First-principles data

Formula  Space group  Case  Method  Result  lab value
CuMnOSe  P3̄m1  -  r2SCAN+rVV10  density 5.73 g/cm³; energy above competing phases 149 meV/atom; cohesive energy 4.27 eV/atom; states at Fermi level 0.55 per eV per atom  -
PdTe₂ (palladium ditelluride)  Fd3̄m  -  r2SCAN meta-GGA  density 7.00 g/cm³; energy above competing phases 55 meV/atom; cohesive energy 3.16 eV/atom; states at Fermi level 0.44 per eV per atom  PdTe2 (CdI2 type, P-3m1): density = 8.29 g/cm³ (polycrystal)
LaRuF₇  P2₁2₁2₁  -  r2SCAN+rVV10  density 5.35 g/cm³; energy above competing phases 3 meV/atom; cohesive energy 5.01 eV/atom  -
Ti₃TaC₄  Pm3̄m  -  r2SCAN meta-GGA  density 7.43 g/cm³; energy above competing phases 0 meV/atom; cohesive energy 7.52 eV/atom; states at Fermi level 0.21 per eV per atom  -
InAlO  P3  -  r2SCAN meta-GGA  density 5.49 g/cm³; energy above competing phases 78 meV/atom; cohesive energy 4.70 eV/atom; states at Fermi level 0.20 per eV per atom  -
Cs4BiB3N6  Im-3m  -  r2SCAN meta-GGA  density 5.06 g/cm³; energy above competing phases 815 meV/atom; cohesive energy 3.72 eV/atom; states at Fermi level 0.52 per eV per atom  -
LaMo4Sb12  Im-3  -  r2SCAN meta-GGA  density 7.24 g/cm³; energy above competing phases 153 meV/atom; cohesive energy 3.38 eV/atom; states at Fermi level 0.35 per eV per atom  -
Sc₃Ge₂  P2₁/c  -  r2SCAN meta-GGA  density 4.64 g/cm³; energy above competing phases 31 meV/atom; cohesive energy 4.86 eV/atom; states at Fermi level 0.57 per eV per atom  -
Al₃RhO₆  R3  -  r2SCAN meta-GGA  density 5.14 g/cm³; energy above competing phases 51 meV/atom; cohesive energy 5.99 eV/atom  -
SrScO2  P21/m  -  r2SCAN meta-GGA  density 3.42 g/cm³; energy above competing phases 60 meV/atom; cohesive energy 6.01 eV/atom; states at Fermi level 0.17 per eV per atom  -
VMn₄H₅  I4/m  -  r2SCAN meta-GGA  density 6.04 g/cm³; energy above competing phases 33 meV/atom; cohesive energy 3.01 eV/atom; states at Fermi level 0.31 per eV per atom  -
α-lanthanum metaborate  -  spin polarisation off  r2SCAN meta-GGA  density 4.21 g/cm³; cohesive energy 6.90 eV/atom  LaB3O6 (C2/c): density = 4.219 g/cm³ (single crystal, calculated from X-ray cell)
Eu2MoO4  Pbca  -  r2SCAN+U  density 7.65 g/cm³; energy above competing phases -4 meV/atom; states at Fermi level 1.13 per eV per atom  -
Ti₄O₃N₂  P4/nmm  -  r2SCAN meta-GGA  density 5.00 g/cm³; cohesive energy 6.71 eV/atom; states at Fermi level 0.33 per eV per atom  -
BaTcO₃  Pm3̄m  -  DFT (PBEsol)  density 7.40 g/cm³; energy above competing phases 11 meV/atom  -
NbCuSiSb  P4mm  -  r2SCAN+rVV10  density 7.73 g/cm³; energy above competing phases 66 meV/atom; cohesive energy 4.97 eV/atom; states at Fermi level 0.23 per eV per atom  -
CuBiSb₂  P3  -  r2SCAN+rVV10  density 7.89 g/cm³; energy above competing phases 22 meV/atom; cohesive energy 3.05 eV/atom; states at Fermi level 0.13 per eV per atom  -
YCoC  Cmcm  -  r2SCAN meta-GGA  density 5.63 g/cm³; energy above competing phases 284 meV/atom; cohesive energy 5.57 eV/atom; states at Fermi level 0.51 per eV per atom  -
Mg₅Ni₂O₈  Immm  -  r2SCAN+U  density 4.23 g/cm³; energy above competing phases 3 meV/atom  -
CsBiSe₃  P1  spin polarisation off  r2SCAN meta-GGA  density 5.15 g/cm³; cohesive energy 2.74 eV/atom  -
Sb₂SiSe₇  P2₁  -  r2SCAN+rVV10  density 4.77 g/cm³; energy above competing phases 60 meV/atom; cohesive energy 3.17 eV/atom  -
Ca3RuInP4  P4/nmm  -  r2SCAN meta-GGA  density 3.77 g/cm³; energy above competing phases 336 meV/atom; cohesive energy 3.91 eV/atom; states at Fermi level 0.57 per eV per atom  -
Na₂AgO₂  Immm  -  r2SCAN meta-GGA  density 4.22 g/cm³; energy above competing phases 67 meV/atom; cohesive energy 3.13 eV/atom  -
Zr2Ge3  Immm  -  r2SCAN meta-GGA  density 7.07 g/cm³; energy above competing phases 67 meV/atom; cohesive energy 5.26 eV/atom; states at Fermi level 0.16 per eV per atom  -